Computed values

| Compound | Space group | Case | Theory | Electronic density of states near the Fermi level (within about 0.4 eV) [states/eV per atom] |
|---|---|---|---|---|
| titanium monosulfide | P-6m2, hexagonal | Te_{S}, 1/27 substitution | hybrid DFT (HSE06) | 0.137 |